Calculated properties

| Formula | Symmetry | Case | Method | Maximum PF/τ at 300 K [×10¹⁰ W/(m K² s)] | Maximum PF/τ at 600 K [×10¹⁰ W/(m K² s)] | Maximum PF/τ at 900 K [×10¹⁰ W/(m K² s)] |
|---|---|---|---|---|---|---|
| orthorhombic CdSiAsP | I2_12_12_1 | holes in the valence band | r2SCAN + spin-orbit coupling | 20 | 49 | 67 |
| tetragonal Ga2GeSe | I-42d | electron transport | r2SCAN + spin-orbit coupling | 9.0 | 29 | 57 |